Computed values

When rhombohedral La<sub>2</sub>TeI<sub>2</sub> (R-3m, no. 166) is calculated with rev-vdW-DF2, the average volume per atom is 38 Å³ per atom.